DFT results

When Ca3In2As4 (Pnnm) is calculated with r2SCAN+rVV10, the net magnetic moment μ is 0.00 Bohr magnetons per atom.
When tetragonal K$_2$SiN$_2$ (I-42d) is calculated with r2SCAN, the net magnetic moment μ is 0.00 Bohr magnetons per atom.
When Ni3Sn-type La3Al (P63/mmc) is calculated with r2SCAN, the net magnetic moment μ is 0.00 Bohr magnetons per atom.
When tetragonal CuHg$_2$BS$_4$ (I-4) is calculated with r2SCAN, the net magnetic moment μ is 0.00 Bohr magnetons per atom.
We ran r2SCAN on monoclinic Zr$_2$CuSi$_2$ (C2/m) and found that its net magnetic moment μ is 0.00 Bohr magnetons per atom.
When Re2Be (I4/mcm) is calculated with r2SCAN, the net magnetic moment μ is 0.00 Bohr magnetons per atom.
When rhombohedral Sb$_8$Se$_3$ (R-3m) is calculated with rev-vdW-DF2, the net magnetic moment μ is 0.00 Bohr magnetons per atom.
When TlSr2SbO6 (R-3) is calculated with r2SCAN, the net magnetic moment μ is 0.00 Bohr magnetons per atom.
We ran r2SCAN on orthorhombic HfTa$_5$Mo$_6$ (Immm) and found that its net magnetic moment μ is 0.00 Bohr magnetons per atom.
We ran r2SCAN on tetragonal Fe$_2$Co$_{13}$ (I4/mmm) and found that its net magnetic moment μ is 2.05 Bohr magnetons per atom.
When orthorhombic LaHfCo$_6$B$_4$ (Pmmm) is calculated with r2SCAN, the net magnetic moment μ is 0.00 Bohr magnetons per atom.
We ran r2SCAN on tetragonal YBi(PO$_4$)$_2$ (I-4m2) and found that its net magnetic moment μ is 0.00 Bohr magnetons per atom.
We ran r2SCAN on tetragonal Mn$_4$Co$_3$ (I4/mmm) and found that its net magnetic moment μ is 0.00 Bohr magnetons per atom.
When orthorhombic NdNiGe$_3$ (Cmmm) is calculated with r2SCAN+rVV10 (remark: 4f moments left out), the net magnetic moment μ is 0.00 Bohr magnetons per atom.
We ran r2SCAN0 on trigonal BaBPO$_5$ (P3$_2$21) and found that its net magnetic moment μ is 0.00 Bohr magnetons per atom.
We ran revTPSS on orthorhombic ZrTa$_2$C$_3$ (Immm) and found that its net magnetic moment μ is 0.00 Bohr magnetons per atom.